Calculated properties

Si substituting for Al at the Σ5 (310)[001] symmetric tilt grain boundary in CsCl-type NiAl, 1.29 solute atoms per nm² | r²SCAN | nearest-neighbour Si–Ni spacing (minimum) 2.31 Å | nearest-neighbour Si–Al spacing (minimum) 2.50 Å | increase in normal expansion over the pure, solute-free grain boundary -0.03 Å